Simulation summary

Compound; System; Functional; C-O separation at the saddle point for the dissociating bond [Å]; Absolute value of the transition-state imaginary frequency, frozen slab [cm^-1]; net Bader charge of the adsorbate at the transition state [e]; ZPE correction to the forward barrier [eV]
the reaction cyclo[C(CH2CH3)(O)CHCHCHCHCH]* → PhEt* + O* on Ru(0001); PhEt: ethylbenzene; rev-vdW-DF2; 1.77; 345; -0.95; -0.02